Simulation summary

NbSTe [P-6m2] (P-6m2 configuration, 5% heteroatomic pairs) was studied in PBE+D3(BJ), where its E − E(P-6m2 order, 30% unlike pairs) equals 4.763 meV per atom.

Ga2TeSe [P-6m2] (P-6m2 order with 5% unlike pairs) was studied in DFT-LDA (remark: doubtful: it includes the strain energy of another functional's geometry), where its E − E(P-6m2 order, 30% unlike pairs) equals -0.079 meV per atom.

NbSeTe [P-6m2] (P-6m2 order with 35% unlike pairs) was studied in PET-OMat-S (machine-learned potential) (remark: doubtful: it includes the strain energy of another functional's geometry), where its E − E(P-6m2 order, 30% unlike pairs) equals -9.357 meV per atom.

WSSe [P3m1] was studied in PET-OMAD-S+D3(BJ) (machine-learned potential), where its E − E(P-6m2 order, 30% unlike pairs) equals -3.884 meV per atom.

Within GFN1-xTB (tight binding), MoSSe [P-6m2] (P-6m2 order with 5% unlike pairs) (remark: doubtful: it relaxed to a cell whose proportions differ from the given one's by over 8%) is found to have an E − E(P-6m2 order, 30% unlike pairs) of 13.77 meV per atom.

Within PET-MAD-S 1.6 (machine-learned potential), TaPI [P-6m2] (P-6m2 order with 5% unlike pairs) (remark: doubtful: it includes the strain energy of another functional's geometry) is found to have an E − E(P-6m2 order, 30% unlike pairs) of -95.95 meV per atom.

Within PET-OMat-S (machine-learned potential), VSeTe [P-6m2] (P-6m2 order with 5% unlike pairs) (remark: doubtful: it includes the strain energy of another functional's geometry) is found to have an E − E(P-6m2 order, 30% unlike pairs) of -7.655 meV per atom.

Within DFT (PBE), ScTaSbP [P-6m2] (P-6m2 configuration, 5% heteroatomic pairs) (remark: doubtful: it includes the strain energy of another functional's geometry) is found to have an E − E(P-6m2 order, 30% unlike pairs) of 7.455 meV per atom.